{"formula": "Cs2Hg3Ge2S8", "sg": "P-1, No. 2", "xc": "DFT-PBEsol", "average volume per atom [Å3/atom]": 27.8}
{"formula": "Ru2PtCuAl2", "sg": "Cmmm", "xc": "DFT-PBEsol", "average volume per atom [Å3/atom]": 13.2}
{"formula": "TaNiSi", "sg": "Pnma, No. 62", "xc": "r2SCAN+SOC", "average volume per atom [Å3/atom]": 13.2}
{"formula": "La3Pt2Ge2", "sg": "Immm, No. 71", "xc": "DFT-PBEsol", "average volume per atom [Å3/atom]": 24.5}